First-principles data

MgO, Pd_Mg by r²SCAN → shortest Pd–O separation, defect charge +2 2.03 Å, magnitude of the Pd displacement from its lattice site for defect charge +2 0.01 Å, shortest Pd–O separation, defect charge -1 2.24 Å, magnitude of the Pd displacement from its lattice site for defect charge -1 0.00 Å
o-HfO2 [Pca2_1], Pd_Hf by HSE06 → shortest Pd–O separation, defect charge -4 2.06 Å, magnitude of the Pd displacement from its lattice site for defect charge -4 1.16 Å